Computed values

* AgTeF₆ in P-31c, point defect Bi_Te, substitution level 1/4: HSE06 density of states within about 0.4 eV of the Fermi energy 0.152 states/eV per atom
* HfTi₄C₂N₃ in R3m: HSE06 density of states within about 0.4 eV of the Fermi energy 0.268 states/eV per atom
* tantalum molybdenum boride TaMo₂B₂ in P4/mbm, point defect C_B, substitution level 1/12: vdW-DF2 density of states within about 0.4 eV of the Fermi energy 0.496 states/eV per atom
* ScHfPt6 in P4/mmm, neutral Hf vacancy, 32-atom cell: r²SCAN density of states within about 0.4 eV of the Fermi energy 0.591 states/eV per atom
* palladium gallium germanide Pd₈GaGe₂ in Immm: TM density of states within about 0.4 eV of the Fermi energy 0.368 states/eV per atom
* La2Ni3IrGe4 in Cmm2, As substituting for Ge (next to 2 Ir and 2 Ni), 1 in 12: PBEsol density of states within about 0.4 eV of the Fermi energy 0.666 states/eV per atom
* tantalum gallium carbide Ta₅Ga₂C₃ in R-3m, point defect Cl_C (site 2 of 2), 16.7% Cl substitution: LDA density of states within about 0.4 eV of the Fermi energy 0.372 states/eV per atom
* B2 PdCu in Pm-3m, Hf substituting for Cu, 25% Hf: PBEsol (remark: doubtful: the average over energy may be far from the value at the Fermi level itself, and can even change the other way) density of states within about 0.4 eV of the Fermi energy 0.384 states/eV per atom
* Al₈N₂P₄SbAs in Amm2: HSE06 density of states within about 0.4 eV of the Fermi energy 0.027 states/eV per atom
* hafnium tungsten carbide HfWC in P31m: BEEF-vdW density of states within about 0.4 eV of the Fermi energy 0.480 states/eV per atom
* L12 Ni₃Fe in Pm-3m, point defect Hf_Ni, substitution level 1/24: r²SCAN density of states within about 0.4 eV of the Fermi energy 0.663 states/eV per atom, near-EF spin polarization -60.72 %, largest on-site spin moment 3.131 μ_B
* Sr₃ScIn₁₂ intermetallic in P4/mmm, neutral point defect V_In (site 5 of 5), cell size N_atoms = 32: HISS density of states within about 0.4 eV of the Fermi energy 0.430 states/eV per atom
* Ta₂Cu₃Ga intermetallic in P2/m: PBEsol (remark: doubtful: it relaxed to a cell whose proportions differ from the given one's by over 8%) density of states within about 0.4 eV of the Fermi energy 0.740 states/eV per atom
* hafnium titanium nitride Hf₅TiN₆ in P2/m, neutral point defect V_Hf (site 3 of 3), cell size N_atoms = 24: r²SCAN density of states within about 0.4 eV of the Fermi energy 0.289 states/eV per atom
* Ta₃Ni intermetallic in Pm-3n, point defect Sc_Ta, substitution level 1/24: rVV10 density of states within about 0.4 eV of the Fermi energy 0.912 states/eV per atom
* Sr5As3 in P63/mcm, Si substituting for As, 1 in 12: HISS density of states within about 0.4 eV of the Fermi energy 0.197 states/eV per atom
* titanium gold indium carbide Ti₄AuInC₂ in P-6m2: r²SCAN+SOC density of states within about 0.4 eV of the Fermi energy 0.555 states/eV per atom
* LaCo intermetallic in R-3m, point defect Ni_Co, substitution level 1/14: HSE06 density of states within about 0.4 eV of the Fermi energy 0.742 states/eV per atom
* TiVMo2O6 in R3, Sc substituting for Ti, 1 in 4: r²SCAN+rVV10 (remark: doubtful: the cells may differ in a second way, such as a distortion that only some of them made, so their differences needn't come from the stated change) density of states within about 0.4 eV of the Fermi energy 0.160 states/eV per atom, near-EF spin polarization -12.74 %
* LaAg₅ intermetallic in P6/mmm, point defect Mg_Ag (6-fold site), substitution level 1/30: r²SCAN density of states within about 0.4 eV of the Fermi energy 0.598 states/eV per atom
* CrIr intermetallic in P-6m2, point defect Rh_Ir, substitution level 1/18: PBEsol density of states within about 0.4 eV of the Fermi energy 0.930 states/eV per atom
* MnP-type nickel monosilicide in Pnma: r²SCAN density of states within about 0.4 eV of the Fermi energy 0.268 states/eV per atom
* Ti₅Rh₃ intermetallic in Im-3m, point defect Cu_Rh, substitution level 1/12: rMS-RPBEl density of states within about 0.4 eV of the Fermi energy 1.067 states/eV per atom
* Hf₅AgSn₃ intermetallic in P6₃/mcm, neutral point defect Hf_Ag, cell size N_atoms = 36: PBEsol density of states within about 0.4 eV of the Fermi energy 0.714 states/eV per atom
* copper bismuth oxide Cu₆BiO₈ in Fm-3m, neutral point defect Cᵢ, cell size N_atoms = 30: r²SCAN-L density of states within about 0.4 eV of the Fermi energy 0.486 states/eV per atom
* CaAu5 in P6/mmm: OFR2 (remark: doubtful) density of states within about 0.4 eV of the Fermi energy 0.370 states/eV per atom
* titanium palladium sulfide Ti₄PdS₈ in C2/m, neutral point defect Pdᵢ, cell size N_atoms = 26: r²SCAN density of states within about 0.4 eV of the Fermi energy 0.360 states/eV per atom
* UOs₂ intermetallic in P6₃/mmc, point defect La_U, 25% La substitution: LDA density of states within about 0.4 eV of the Fermi energy 1.645 states/eV per atom, total spin moment ms of the cell 0.000 μ_B, largest on-site spin moment 0.000 μ_B
* WOBr2I2 in C2/m, S substituting for Br, 16.7% S: r²SCAN+rVV10 density of states within about 0.4 eV of the Fermi energy 0.411 states/eV per atom
* ZrPd2P2 in P-3m1, neutral P-on-Pd antisite, 30-atom cell: PBEsol density of states within about 0.4 eV of the Fermi energy 0.478 states/eV per atom
* Mg₃GaSn₄ intermetallic in Pmmm, point defect Si_Ga, substitution level 1/4: HSE06 density of states within about 0.4 eV of the Fermi energy 0.384 states/eV per atom
* MnPt₉Sn₂ intermetallic in P4/mmm, neutral point defect V_Sn, cell size N_atoms = 24: r²SCAN+rVV10 density of states within about 0.4 eV of the Fermi energy 0.711 states/eV per atom, near-EF spin polarization 10.77 %, total spin moment ms of the cell 9.953 μ_B, largest on-site spin moment 4.272 μ_B